crystal	symmetry	functional	calculated smallest valence-to-conduction band separation at the same k-point [eV]	calculated energy gap including spin-orbit interaction [eV]
LaN5Zr3	C2/m, #12	HSE06	0.72	0.50